A surface Zn atom (bonded to 3 O, and to Cl of the adsorbate; 1.6 Å below the adsorbate-free surface's top heavy atom) beside intact adsorbed TaCl5 on bare, unpassivated amorphous InGaZnO4 (adsorbate coverage of 0.86 per nm²) was studied in PBEsol ΔSCF on r²SCAN+rVV10 geometries (remark: its lab check passed, but had no case like this; one small patch, and a learned potential made the glass; partly dissociated, with a bond stretched by over 18%; a bond of the surface opens), where its Zn 2p3/2 binding energy shift relative to the substrate peak equals 0.23 eV.